LDA run on Ba2BiO5Sb (P2_1) finished: ΔH_mix relative to Ba2Bi2O5 (P21/c) and Ba2Sb2O5 (P21/c) = -9.364 meV/atom